First-principles data

Task: estimate the r2SCAN+rVV10 result for wurtzite GaN with Sc on 8.33% of the cation sites ((0001) film at -2% biaxial strain, one quasi-random Ga44Sc4N48 cell, single domain) (remark: not checked against measurements).
Answer: e33 piezoelectric coefficient 0.66 C/m², e31 piezoelectric coefficient -0.63 C/m², e15 piezoelectric coefficient -0.42 C/m² and effective piezoelectric stress coefficient e31,f of a clamped film -0.82 C/m²

Task: estimate the PBEsol result for polar orthorhombic (Pca21) Hf0.5Zr0.5O2 with Ca on 3.12% of the cation sites and compensating vacancies on 1.56% of the O sites ((001) film at +3% biaxial strain, one quasi-random Zr16Hf15CaO63 cell, single domain, axis 1 the long one and 3 along the polarization as counted from fluorite) (remark: not checked against measurements).
Answer: e33 piezoelectric coefficient -2.39 C/m², e31 piezoelectric coefficient -3.90 C/m², e32 piezoelectric coefficient -2.38 C/m², e15 piezoelectric coefficient -0.77 C/m² and e24 piezoelectric coefficient 0.31 C/m²

Task: estimate the r2SCAN+rVV10 result for polar orthorhombic (Pca21) ZrO2 with Ba on 3.12% of the cation sites and compensating vacancies on 1.56% of the O sites ((111) film at +3% biaxial strain, one quasi-random Zr31BaO63 cell, single domain, axis 1 the long one and 3 along the polarization as counted from fluorite) (remark: not checked against measurements).
Answer: e33 piezoelectric coefficient -1.86 C/m², e31 piezoelectric coefficient -3.31 C/m², e32 piezoelectric coefficient -2.71 C/m², e15 piezoelectric coefficient -0.52 C/m² and e24 piezoelectric coefficient 0.62 C/m²

Q: What does LDA give for wurtzite AlN with Sb on 4.17% of the cation sites (stress-free, one quasi-random Al46Sb2N48 cell, single domain) (remark: not checked against measurements)?
A: The e33 piezoelectric coefficient is 1.20 C/m², the e31 piezoelectric coefficient is -0.52 C/m², the e15 piezoelectric coefficient is -0.23 C/m² and the effective piezoelectric stress coefficient e31,f of a clamped film is -0.89 C/m².